## CoCd4Po5 (I-4)
r²SCAN+rVV10 shifted to the HSE06 gap results
calculated offset of the absorption onset above the band gap: 0.03 eV
direct optical absorption onset E_onset at 10 μm⁻¹: 1.30 eV
absorption coefficient at 589 nm from direct transitions: 15 per μm
ideal solar conversion efficiency of a 0.5 micron thick PV cell without phonon-assisted absorption: 23.6 %

## AgCuSe (No. 8)
r²SCAN+rVV10 shifted to the HSE06 gap results
calculated offset of the absorption onset above the band gap: 0.06 eV
direct optical absorption onset E_onset at 10 μm⁻¹: 2.25 eV
absorption coefficient at 589 nm from direct transitions: 6.1 per μm
ideal solar conversion efficiency of a 0.5 micron thick PV cell without phonon-assisted absorption: 28.7 %

## PtSbSi (No. 61)
r²SCAN shifted to the HSE06 gap results
calculated offset of the absorption onset above the band gap: 0.58 eV
direct optical absorption onset E_onset at 10 μm⁻¹: 1.22 eV
absorption coefficient at 589 nm from direct transitions: 45 per μm
ideal solar conversion efficiency of a 0.5 micron thick PV cell without phonon-assisted absorption: 6.8 %

## In2CrSnCl6 (P-1)
r²SCAN+U+rVV10 shifted to the HSE06 gap results
calculated offset of the absorption onset above the band gap: 0.16 eV
direct optical absorption onset E_onset at 10 μm⁻¹: 3.90 eV
absorption coefficient at 589 nm from direct transitions: 0.00 per μm
ideal solar conversion efficiency of a 0.5 micron thick PV cell without phonon-assisted absorption: 5.7 %

## Ag2CuKSe2 (No. 12)
r²SCAN shifted to the HSE06 gap results
calculated offset of the absorption onset above the band gap: 0.11 eV
direct optical absorption onset E_onset at 10 μm⁻¹: 2.81 eV
absorption coefficient at 589 nm from direct transitions: 6.3 per μm
ideal solar conversion efficiency of a 0.5 micron thick PV cell without phonon-assisted absorption: 19.5 %

## Ir2Sb2ScTa (No. 31)
r²SCAN shifted to the HSE06 gap results
calculated offset of the absorption onset above the band gap: 0.84 eV
direct optical absorption onset E_onset at 10 μm⁻¹: 2.49 eV
absorption coefficient at 589 nm from direct transitions: 0.93 per μm
ideal solar conversion efficiency of a 0.5 micron thick PV cell without phonon-assisted absorption: 11.7 %

## LaMoN3 (No. 40)
r²SCAN shifted to the HSE06 gap results
calculated offset of the absorption onset above the band gap: 0.18 eV
direct optical absorption onset E_onset at 10 μm⁻¹: 2.91 eV
absorption coefficient at 589 nm from direct transitions: 1.3 per μm
ideal solar conversion efficiency of a 0.5 micron thick PV cell without phonon-assisted absorption: 19.4 %

## HgSe2Zn (No. 160)
r²SCAN+rVV10 shifted to the HSE06 gap results
calculated offset of the absorption onset above the band gap: 0.03 eV
direct optical absorption onset E_onset at 10 μm⁻¹: 2.34 eV
absorption coefficient at 589 nm from direct transitions: 8.4 per μm
ideal solar conversion efficiency of a 0.5 micron thick PV cell without phonon-assisted absorption: 24.0 %

## FeFr2O4Tl (No. 82)
r²SCAN+U shifted to the HSE06 gap results
calculated offset of the absorption onset above the band gap: 0.13 eV
direct optical absorption onset E_onset at 10 μm⁻¹: 2.92 eV
absorption coefficient at 589 nm from direct transitions: 0.00 per μm
ideal solar conversion efficiency of a 0.5 micron thick PV cell without phonon-assisted absorption: 8.1 %

## Cr2S4V (No. 12)
r²SCAN shifted to the HSE06 gap results
calculated offset of the absorption onset above the band gap: 0.15 eV
direct optical absorption onset E_onset at 10 μm⁻¹: 2.09 eV
absorption coefficient at 589 nm from direct transitions: 12 per μm
ideal solar conversion efficiency of a 0.5 micron thick PV cell without phonon-assisted absorption: 25.6 %

## BaO6SrWY (No. 2)
r²SCAN+U shifted to the HSE06 gap results
calculated offset of the absorption onset above the band gap: 0.38 eV
direct optical absorption onset E_onset at 10 μm⁻¹: 1.69 eV
absorption coefficient at 589 nm from direct transitions: 6.4 per μm
ideal solar conversion efficiency of a 0.5 micron thick PV cell without phonon-assisted absorption: 17.4 %

## Ag3O8PtRh3 (No. 12)
r²SCAN shifted to the HSE06 gap results
calculated offset of the absorption onset above the band gap: 0.18 eV
direct optical absorption onset E_onset at 10 μm⁻¹: 2.65 eV
absorption coefficient at 589 nm from direct transitions: 0.00 per μm
ideal solar conversion efficiency of a 0.5 micron thick PV cell without phonon-assisted absorption: 15.3 %